Formula; Symmetry; Functional; Bulk modulus [GPa]
MgTiMo(PO₄)₃; R3c; r²SCAN+U; 129